Simulation summary

r²SCAN+SOC predicts that Heusler Cu2HfAl (Fm-3m, no. 225) (remark: not checked against measurements) has a product of bulk resistivity and electron mean free path, ρ₀λ, for constant mean free path of 11.8 ×10⁻¹⁶ Ω m².
PBEsol + Landauer transport gives the asymmetrical [110] tilt boundary (-2 2 7)∥(-5 5 3) (45.0° misorientation) in NiAl with the CsCl structure (remark: the same calculation in r2SCAN missed its lab check on pure metals' clean boundaries) an area-specific resistance of 0.823 fΩ m², a mean probability of electron backscattering into the (-2 2 7) grain for incidence from that grain of 44.5 %, a mean probability of electron backscattering into the (-5 5 3) grain for incidence from that grain of 47.7 % and a Landauer conductance per unit area of 0.5603 ×10¹⁵ S/m².
rev-vdW-DF2 gives I atom transfer from adsorbed TaI5 to the Al-terminated Al3Ta(110) surface, leaving TaI4* a tantalum-iodine distance in the activated complex (bond being broken) of 3.58 Å, a magnitude of the imaginary vibrational wavenumber at the saddle point, slab kept rigid of 28 1/cm, a net Bader charge of the adsorbate at the transition state of -1.92 e and a zero-point energy correction to the forward activation energy of -0.01 eV.
DFT (r2SCAN) gives a pair made of a Si vacancy and a H interstitial (V_Si–H_i) in diamond cubic silicon (Fd-3m, no. 227) (lowest-energy configuration for each charge state) a V_rel (q = 0) of -8.1 Å3, a lowest (most negative or least positive) strain derivative of the formation energy among defect orientations, (001) biaxial tension, q = 0 of 7 meV/%, a maximum dE_f/dε over defect orientations for biaxial tensile strain in the (001) plane, charge state 0 of 172 meV/%, a rate of change of the formation energy with uniaxial-stress tensile strain along [110], q = 0, lowest value over orientations of -15 meV/% and a strain derivative of the defect formation energy for uniaxial stress along [110] (tensile strain positive), charge state 0, maximum over defect orientations of 171 meV/%.
r²SCAN+rVV10 gives one NH3 molecule in borophosphosilicate glass with three B and two P to 14 Si (modelled as Si28B6P4O75) (at one cell's lowest site, centred 2.27 Å from the nearest atom of the undisturbed glass, closest contact N to B 1.67 Å, at rest) (remark: the glass is a bond-switching model) a total Bader charge of the molecule of 0.07 e, a r_max (longest bond in the molecule) of 1.025 Å, a max. glass-atom displacement of 0.53 Å and a glass deformation energy E_def of 1.43 eV.
LDA on r²SCAN geometries gives the coherent twin boundary through the cations on (111) in lead(II) telluride (PbTe) (Fm-3m, no. 225) (remark: not checked against measurements) a fault energy per unit area of 202 mJ/m².
r²SCAN-D4//ωB97X-D3(BJ) predicts that gaseous AlCl2Br (name: bromodichloroaluminium) (remark: this method's mean absolute error is over its lab check's limit) has an ionisation energy (vertical) of 10.73 eV.
RPBE on rescaled PBEsol geometries gives the solute Mo on the (100) surface of copper (Cu) (Fm-3m, no. 225) (Mo embedded in the topmost layer at the base of the step, replacing one Cu, Mo–Mo spacing 7.6 Å along the step, steps running along [011] between 11.4 Å terraces on non-reconstructed vicinal (9 -1 1)) (remark: relaxed with another moment than this method's) a μ(Mo) of 1.6 Bohr magnetons.
rev-vdW-DF2 gives CH3C(N)NC(a) → CH3CN(a) + CN(a) on the iridium (111) surface a nitrogen-carbon distance in the activated complex (bond being broken) of 2.03 Å, a magnitude of the imaginary vibrational wavenumber at the saddle point, slab kept rigid of 317 1/cm, a net Bader charge of the adsorbate at the transition state of -0.63 e and a zero-point energy correction to the forward activation energy of -0.07 eV.
ωB97M-V//ωB97X-D3(BJ) predicts that gaseous TiI3 (name: titanium triiodide) has a contribution of titanium 3d atomic orbitals to the molecular orbital that loses an electron on vertical ionization of 84 %, a contribution of titanium 4s atomic orbitals to the molecular orbital that loses an electron on vertical ionization of 8 %, a share of the vertical-ionization hole orbital not accounted for by the isolated atoms' occupied shells of 6 % and a root-mean-square radius of the orbital emptied on vertical ionisation of 1.1 Å.
r²SCAN on r²SCAN+rVV10 geometries gives a freestanding (111)-oriented HfO2 thin film 4 cation layers thick, cut from the ferroelectric orthorhombic Pca2_1 phase (uncapped clean surfaces, c-axis polar) (remark: not checked against measurements; includes the effect of the field from its faces' net charge) a slab energy in excess of the bulk crystal divided by the total area of both surfaces of 1.465 J m⁻² and an E − E(bulk monoclinic P21/c) of 575.1 meV per cation.
hybrid DFT (HSE06) gives K2SrIn7 (Cmcm) (r2SCAN structure, axes a < b < c) a ballistic-limit conductance per cross-sectional area, current crossing the (001) plane of 0.146 ×10¹⁵ S/m², a ballistic-limit conductance per cross-sectional area, current crossing the (100) plane of 0.199 ×10¹⁵ S/m², a ballistic-limit conductance per cross-sectional area, current crossing the (010) plane of 0.159 ×10¹⁵ S/m², a ballistic-limit conductance per cross-sectional area, current crossing the (110) plane of 0.194 ×10¹⁵ S/m², a ballistic-limit conductance per cross-sectional area, current crossing the (101) plane of 0.199 ×10¹⁵ S/m² and a ballistic-limit conductance per cross-sectional area, current crossing the (011) plane of 0.166 ×10¹⁵ S/m².
hybrid DFT (HSE06) predicts that a normal C-C bond near the interface between SiO2 and the polar faces of 4H-SiC (model 4) (1.1 Å into the 4H-SiC from interface 1, the Si face, (0001), of 4H-SiC against SiO2, at a site bonded to 1 C + 3 Si) (remark: one site in one model; shallow levels aren't counted) has an equilibrium defect charge for any Fermi-level position in the band gap of 4H-SiC of 0.00 e.
PBE0-D3(BJ)//ωB97X-D3(BJ) gives CH⁻ formation by electron attachment to gas-phase CHI with loss of a neutral iodine atom (remark: not checked against measurements; a ground state's spin is unsure) an Eth (thermochemical, 0 K) of 1.42 eV.
LAK on r²SCAN geometries predicts that an In atom (neighbours O at 2.06, 2.07, 2.14, 2.16 and 2.34 Å; nearest metal In at 3.34 Å; 3.65 Å from the defect) at an O vacancy holding one H (charge 0; as H on metal; the missing O was bonded to 2 Ga and 1 Zn; nearest metals Ga at 1.7 Å, Zn at 1.9 Å, Ga at 1.9 Å, Ga at 2.9 Å and Zn at 3.5 Å) in amorphous InGaZnO_x (In/Ga/Zn molar ratio 1/3/2) (remark: a learned potential made the glass; this form is never the stable one in HSE06) has a s contribution to the local spin moment in the PAW sphere of 0.001 electrons, a p-orbital spin population in the atom's PAW sphere of 0.001 electrons and a d-projected spin population within the atomic PAW sphere of 0.000 electrons.
HSE06 on r²SCAN+rVV10 geometries gives h-BN-like ZnO with 75% Mg substitution on the cation sublattice, layers constrained to be planar (zero stress, one Mg36Zn12O48 special quasirandom structure (SQS)) (remark: this method missed its lab check) a calculated energy band gap (counting any defect levels) of 4.03 eV.